Simulation summary

formula, space group, theory, percent change of axes for 1 percent of volume (a), percent change of axes for 1 percent of volume (b), percent change of axes for 1 percent of volume (c)
orthorhombic LaCN2F, "Cmcm, #63", r2SCAN, 0.21, 0.36, 0.43